Computed values

orthorhombic SbNbO4 (Cmmm, no. 65) (at 4 GPa) was studied in PET-OMat-S (machine-learned potential), where its lowest optical phonon at the zone centre (negative if imaginary) equals -187.5 cm⁻¹. CdZn2SSe2 (P3m1) was studied in r²SCAN, where its lowest optical phonon at the zone centre (negative if imaginary) equals 42.02 cm⁻¹, its mean electronic relative permittivity equals 6.126 and its long-wavelength refractive index (mean over directions) equals 2.475. cubic NiAgCuAl (F-43m, no. 216) was studied in SevenNet-0 (machine-learned potential), where its lowest optical phonon at the zone centre (negative if imaginary) equals 133.9 cm⁻¹. Within r²SCAN, α-Si3N4 (P31c) is found to have a lowest optical phonon at the zone centre (negative if imaginary) of 203.2 cm⁻¹.